First-principles data

Q: What does PET-OMat-S (machine-learned potential) give for InAlGaNAs2 (space group P1, No. 1)?
A: The excess enthalpy over a mechanical mixture of Cm InAl2NAs2 and Cm InGa2NAs2 is 11.67 meV per atom.

Q: What does r²SCAN give for ordered InAl0.5Ga1.5NAs2 (space group P1, No. 1) (remark: doubtful: it includes the strain energy of another functional's geometry)?
A: The excess enthalpy over a mechanical mixture of Cm InAl2NAs2 and Cm InGa2NAs2 is 6.800 meV per atom.